Simulation summary

Ba2MgS2I2 [I4/mmm]
functional: PET-OMat-S+D3(BJ) (machine-learned potential)
remark: without LO-TO splitting
highest zone-center phonon frequency: 358 cm⁻¹

Pb6SiO8 [F-43m]
functional: r2SCAN meta-GGA
remark: without LO-TO splitting
highest zone-center phonon frequency: 828 cm⁻¹